Calculated properties

| Formula | Space group | System | Method | Remark | Result |
|---|---|---|---|---|---|
| ordered W0.5Mo0.5Se2 | No. 187 | - | HSE06 with spin–orbit coupling | - | Seebeck coefficient Sa of the undoped material at 600 K 19 μV K⁻¹ |
| Ag3Sn (100)/SrTa4O11 (11-20) stack | - | - | r²SCAN+rVV10 | - | interface dipole barrier 0.33 eV |
| La2Cu2O2SeS | No. 99 | - | GW (G0W0 from r²SCAN) | - | theoretical band-gap energy 2.92 eV |
| L12 HfPt3 | - | - | r2SCAN | - | principal EFG component Vzz at the Pt site -9.77 ×10²¹ V/m²; ηQ(Pt) 0.00 |
| TiFePd14 | No. 123 | - | r²SCAN with spin–orbit coupling | - | μ_orb of Fe (spins ∥ c) 0.054 μ_B; m_orb(Fe) for M ∥ a 0.063 μ_B |
| Sr2AgWO6 | C2/m | - | r²SCAN shifted to the HSE06 gap | - | direct absorption coefficient at 589 nm 75 per μm |
| Bi4In2S9 | P-3c1 | holes | HSE06 with spin–orbit coupling | - | Seebeck coefficient α for a doping density of 1e+21/cm³ at room temperature 18 μV K⁻¹ |
| CaNi2(O2)(PO4)2 | No. 70 | - | r²SCAN+U | - | magnitude of CQ(Ni) 48.0 MHz; highest NQR transition frequency for Ni 24.2 MHz; principal EFG component Vzz at the P site 0.75 ×10²¹ V/m²; ηQ(P) 0.48 |
| Hf3AuC | No. 63 | 197Au Mössbauer spectrum | r2SCAN | - | quadrupole splitting ΔEQ of Au 3.63 mm/s; principal EFG component Vzz at the Au site 32.5 ×10²¹ V/m²; ηQ(Au) 0.58 |
| ordered Hf0.75Zr0.25O2 | No. 1 | niobium substitutional on zirconium, in the growth environment that most promotes this defect | r²SCAN with HSE06 band edges | - | formation energy (charge +1, Fermi level at VBM) -3.40 eV; formation energy (charge 0, Fermi level at VBM) 0.54 eV; formation energy (charge -1, Fermi level at VBM) 4.93 eV |
| Cu2CdGeTe3Se | No. 8 | - | r²SCAN+rVV10 | - | rms displacement u_rms of Ge along [100] at T = 298 K 0.105 Å; rms vibrational amplitude of Ge in the b direction at 298 K 0.104 Å; Ge c-axis RMS displacement at 298 K 0.100 Å; rms displacement u_rms of Te along [100] at T = 298 K 0.111 Å; rms vibrational amplitude of Te in the b direction at 298 K 0.108 Å; Te c-axis RMS displacement at 298 K 0.112 Å |
| Mg2Ir2P | No. 127 | 193Ir Mössbauer spectrum | r2SCAN | - | quadrupole splitting ΔEQ of Ir -2.18 mm/s; principal EFG component Vzz at the Ir site -13.5 ×10²¹ V/m²; ηQ(Ir) 0.55 |
| AgC6F5 | Cmcm | O on F's site, site 8g at 0.24 0.4 0.25, in the growth that favours it most | r²SCAN+rVV10 with HSE06 band edges | - | E_form (EF at midgap) 0.77 eV |
| La8Au2Al | No. 44 | 197Au Mössbauer spectrum | r2SCAN | - | ηQ(Au) 0.81 |
| Al0.5625Ga0.4375As0.8125P0.1875/AlP1−xSbx (x = 0.1875) heterojunction on a (001) GaAs substrate | - | - | HSE06 with spin–orbit coupling | the electron barrier from the first layer into the second and hole barrier from the first layer into the second missed their lab checks | conduction band offset Ec(AlP0.8125Sb0.1875) − Ec(Al0.5625Ga0.4375As0.8125P0.1875) -0.408 eV |
| VCoRhGe | No. 119 | - | r²SCAN with spin–orbit coupling | - | μ_orb of Co (spins ∥ c) 0.035 μ_B; m_orb(Co) for M ∥ a 0.036 μ_B |